Computed values

When WC-type TaN with Si substituted on Ta sites at the (10-12) twin boundary (one solute atom per 0.69 nm²) is calculated with RPBE (remark: not checked against measurements), the segregation energy from a substitutional site in bulk TaN (negative if bound) (most stable site) is -1.70 eV.